According to DFT-HSE06, a (110)-oriented surface of Heusler SnPd2Hf (Fm-3m) (11.5 Å slab) has an electronic density of states near the Fermi level (within about 0.2 eV) of 0.389 states/eV per atom.
At the DFT-PBEsol level, a (100)-oriented surface of tetragonal Rh2YB2C (I4/mmm) (9.4 Å slab) shows an electronic density of states near the Fermi level (within about 0.2 eV) of 0.312 states/eV per atom.
According to DFT-r2SCAN, a (10-11)-oriented surface of rhombohedral Sn12CuAu6 (R-3) (7.7 Å slab) has an electronic density of states near the Fermi level (within about 0.2 eV) of 0.382 states/eV per atom.
At the DFT-PBEsol level, rhombohedral Al2Mn2V3 (R-3m) shows an electronic density of states near the Fermi level (within about 0.2 eV) of 0.698 states/eV per atom, a spin polarization near the Fermi level of -36.99 %, a modulus of rigidity (Hill average) of 101.2 GPa, a Hill-averaged Young's modulus of 258.2 GPa, a C11 of 347.0 GPa and a C12 of 130.0 GPa.
At the DFT (LDA) level, a (100)-oriented surface of tetragonal Ni2PtMo (I4/mmm) (7.5 Å slab) shows an electronic density of states near the Fermi level (within about 0.2 eV) of 0.892 states/eV per atom.
At the r2SCAN+D4 level, a (100)-oriented surface of tetragonal Al4Ca (I4/mmm) (8.6 Å slab) (remark: doubtful) shows an electronic density of states near the Fermi level (within about 0.2 eV) of 0.354 states/eV per atom.
At the DFT-HSE06 level, a (11-20)-oriented surface of rhombohedral NiPtCoFe (R3m) (6.5 Å slab) shows an electronic density of states near the Fermi level (within about 0.2 eV) of 0.255 states/eV per atom, a spin polarization near the Fermi level of -12.85 % and a max. atomic spin moment ms of 3.377 Bohr magnetons.
According to MS1, a (110)-oriented surface of tetragonal RuTi5 (P4/mmm) (8.5 Å slab) has an electronic density of states near the Fermi level (within about 0.2 eV) of 1.135 states/eV per atom.
According to DFT-PBEsol, the (10-10) surface of MgCu3Zn2 (P63/mmc) (7.2 Å film) has an electronic density of states near the Fermi level (within about 0.2 eV) of 0.306 states/eV per atom.
According to DFT (LDA), the (100) surface of GaAlAs2 (Imm2) (7.4 Å film) (remark: doubtful) has an electronic density of states near the Fermi level (within about 0.2 eV) of 0.344 states/eV per atom.
At the DFT-PBEsol level, a (110)-oriented surface of tetragonal Ru2V3 (P4/mmm) (8.4 Å slab) shows an electronic density of states near the Fermi level (within about 0.2 eV) of 1.094 states/eV per atom.
At the vdW-DF3-opt1 level, a (110)-oriented surface of monoclinic Sn2Au3Sb2 (C2/m) (12.1 Å slab) shows an electronic density of states near the Fermi level (within about 0.2 eV) of 0.466 states/eV per atom.
At the DFT-r2SCAN level, the (111) surface of L12 MnPd3 (Pm-3m) (4.4 Å film) (remark: doubtful) shows an electronic density of states near the Fermi level (within about 0.2 eV) of 0.668 states/eV per atom and a spin polarization near the Fermi level of -36.15 %.
At the DFT-PBEsol level, a (100)-oriented surface of monoclinic Ni2PdCoFe2 (C2/m) (3.8 Å slab) shows an electronic density of states near the Fermi level (within about 0.2 eV) of 1.314 states/eV per atom, a spin polarization near the Fermi level of -75.84 % and a max. atomic spin moment ms of 2.975 Bohr magnetons.
According to DFT-r2SCAN, a (110)-oriented surface of tetragonal Co3Ti2Y (P4/mmm) (4.2 Å slab) has an electronic density of states near the Fermi level (within about 0.2 eV) of 0.967 states/eV per atom.
According to DFT-HSE06, a (100)-oriented surface of tetragonal WV2Si2 (P4/mbm) (9.7 Å slab) has an electronic density of states near the Fermi level (within about 0.2 eV) of 0.458 states/eV per atom.